Calculated properties

PET-MAD (a learned potential, unrelaxed) gives In for Si in plane 4 (site 4, with 4 Si as neighbours) at a contact of amorphous Ti0.50Si0.50 on Si, sample 3 a ΔE_seg (bulk reference) of -0.333 eV.

r2SCAN (VASP, relaxed) gives P in a void of the film (site 2, with 3 Zr and 3 Si as neighbours) at a contact of amorphous Zr0.50Si0.50 on Si, sample 2 a ΔE_seg (bulk reference) of -1.40 eV, a change in electron barrier height (ΔΦB,n) of 0.0975 eV and a V_doped − V_undoped of 4.47 Å^3.

HSE06 with spin–orbit coupling gives an amorphous Ti0.62(Si,Ge)0.38 contact on Si0.5Ge0.5 (sample 3) with the Ge atom at site 3 of layer 3 (coordinated to 1 Ti, 1 Ge and 2 Si) replaced by Se a ΔE_seg (bulk reference) of -2.28 eV and a change in electron barrier height (ΔΦB,n) of -0.540 eV.

HSE06 with spin–orbit coupling gives substitutional As on Si site 1 (1 Mo and 4 Si neighbors) in layer 1 of the a-Mo0.33Si0.67/Si interface (sample 1) a ΔE_seg (bulk reference) of -0.523 eV and a change in electron barrier height (ΔΦB,n) of -0.0288 eV.

r2SCAN (VASP, relaxed) predicts that Si0.5Ge0.5 contacted by amorphous Ti0.50(Si,Ge)0.50 (wide sample 1) with the Si atom at site 1 of plane 4 (first neighbours: 2 Ge, 2 Si) replaced by As has a ΔE_seg (bulk reference) of -0.682 eV, a change in electron barrier height (ΔΦB,n) of -0.402 eV and a V_doped − V_undoped of 2.53 Å^3.

r2SCAN (VASP, relaxed, k points: 4, spin orbit: False) gives Sb for Ge in plane 5 (site 1, with 4 Ge as neighbours) at a contact of amorphous Ti0.50Ge0.50 on Ge, sample 1 a ΔE_seg (bulk reference) of -0.256 eV, a change in electron barrier height (ΔΦB,n) of -0.756 eV and a V_doped − V_undoped of 9.33 Å^3.

r2SCAN (VASP, relaxed, spin orbit: False) predicts that substitutional Sb on Ge site 4 of plane 4, with 3 Ge and 1 Si nearest neighbors, in sample 2 of an amorphous Ti0.50(Si,Ge)0.50 contact to Si0.5Ge0.5 has a ΔE_seg (bulk reference) of -0.357 eV, a change in electron barrier height (ΔΦB,n) of -0.497 eV and a V_doped − V_undoped of 8.66 Å^3.

HSE06 with spin–orbit coupling gives an amorphous Ti0.50Si0.50 contact on Si (wide sample 3) with S in place of the Si atom at site 1 in the film (adjacent to 2 Ti and 3 Si) a ΔE_seg (bulk reference) of -2.66 eV and a change in electron barrier height (ΔΦB,n) of 0.0835 eV.